Q: What does r2SCAN+rVV10 give for a short-circuited MoN(0001)/Al₀.₈₆Sc₀.₁₄N(0001)/MoN(0001) capacitor with a wurtzite film and Mo-terminated electrodes (8 cation planes thick, ordered alloy with zigzag chains of the rarer cation, NiAs-type MoN strained to fit the film, abrupt single-domain model, at the interface that the polarization points toward) (remark: not checked against measurements)?
A: The area-normalised count of contacts from film scandium to electrode molybdenum is 11.5 per nm², the shortest Sc(film)–Mo(electrode) distance is 2.75 Å, the interatomic distance averaged over Sc(film)···Mo(electrode) contacts is 3.62 Å, the area-normalised count of contacts from film aluminum to electrode molybdenum is 24.6 per nm², the shortest Al(film)–Mo(electrode) distance is 2.81 Å and the interatomic distance averaged over Al(film)···Mo(electrode) contacts is 3.02 Å.

Task: estimate the r2SCAN+rVV10 result for a wurtzite-phase Al₀.₆₇Sc₀.₃₃N(0001) layer between two molybdenum (110) contacts held at the same potential (8 cation planes thick, ordered alloy with zigzag chains of the rarer cation, bcc Mo strained to fit the film, abrupt single-domain model, with Sc in place of all the outermost cations at its top interface, polarized toward the top interface, at the interface that the polarization points away from) (remark: not checked against measurements).
Answer: area-normalised count of contacts from film scandium to electrode molybdenum 15.7 per nm², shortest Sc(film)–Mo(electrode) distance 2.75 Å and interatomic distance averaged over Sc(film)···Mo(electrode) contacts 3.29 Å